{"compound": "PbSiCS", "space_group": "R3m", "system": "under 2 GPa pressure", "method": "RPBE", "volume [Å³/atom]": 22.5}
{"compound": "TiVSi2", "space_group": "Cmmm", "method": "PBE", "density of states at the Fermi level [states/eV per atom]": 0.654}
{"compound": "GaSe", "space_group": "P6_3/mmc", "method": "LDA", "remark": "doubtful: it includes the strain energy of another functional's geometry", "formation energy [eV/atom]": -0.32, "experiment": "GaSe (phase not stated): formation enthalpy -38 kcal/mol (298 K)"}
{"compound": "In6As5Sb", "space_group": "Cm", "method": "PBEsol", "formation energy [eV/atom]": -0.16}